1. TiMo3 (P21/m), (010) face, 8.8 Å thick film: HSE06 hybrid DFT (remark: doubtful: it includes the strain energy of another functional's geometry) surface energy per unit area 2.86 J m⁻²
2. Ga6Te4SeS (Cm), atomically thin sheet, 2-layer stack: r2SCAN+D4 cleavage energy Ecl 0.24 J m⁻²
3. In4Ga2As5Sb (P2): GGA-PBEsol calculated HOMO-LUMO gap 0.015 eV
4. HgZn2S3 (R3), neutral Hg vacancy (site 1 of 2), 24 atoms per supercell, pure elements as reference: HSE06 hybrid DFT (remark: doubtful: it includes the strain energy of another functional's geometry) formation energy 3.65 eV
5. BaInP, (100) film, about 8 Å thick (on the ordered crystal's own axes): WC work function φ 2.99 eV
6. Ga3AlTeSe3 (P3m1), Br incorporated on the Te sublattice (next to 3 Al), 1-in-6 replacement: r2SCAN+D3(BJ)-ATM substitution energy 0.50 eV
7. TiRh3 (P63/mmc), Ru incorporated on the Rh sublattice, 1-in-18 replacement: r2SCAN+rVV10 electronic DOS in a window of about ±0.4 eV centered on the Fermi energy 0.812 states/eV per atom
8. Ba2SnTe3 (C2/c): PET-OMAD-S (machine-learned potential) (remark: without LO-TO splitting) highest-frequency Γ mode without LO–TO splitting 115 cm^-1
9. TiSn3S8 (R-3m), neutral Sn self-interstitial, 24 atoms per supercell: r2SCAN meta-GGA largest displacement magnitude among host-lattice atoms 0.265 Å
10. ZrNbMn2 (P4/mmm), (110) face, 6.5 Å thick film: GGA-PBEsol calculated electronic band gap 0.00 eV
11. Cd4Hg3Te7 (C2), Al incorporated on the Cd sublattice (site 3 of 4), 1-in-8 replacement: DFT-LDA (remark: doubtful: it includes the strain energy of another functional's geometry) substitution energy 0.51 eV
12. Ra2SrPtO6 (Fm-3m), (110) face, 12.1 Å thick film: HSE03 (remark: doubtful: it includes the strain energy of another functional's geometry) surface energy per unit area 0.71 J m⁻²